O at the asymmetric 52.2° grain boundary (3 -4 0)/(2 -11 10) (Σ75) in CsCl-type NiAl, lowest arrangement found, 3.25 solute atoms per nm² by RPBE (remark: not checked against measurements; a lower structure may exist; may depend on the cell's size) => mean E<sub>seg</sub> per solute atom (vs. most stable site in bulk NiAl, negative = bound) -2.46 eV